Calculations on a (010)-oriented surface of NiCu₂ intermetallic [#71] (8.8 Å slab) with r2SCAN (remark: doubtful: it includes the strain energy of another functional's geometry) yield a γ_surf of 2.03 J/m^2.
Calculations on a (010)-oriented surface of magnesium zinc oxide (Mg₄ZnO₅) [#71] (4.2 Å slab) with SevenNet-0 (machine-learned potential) yield a γ_surf of 0.85 J/m^2.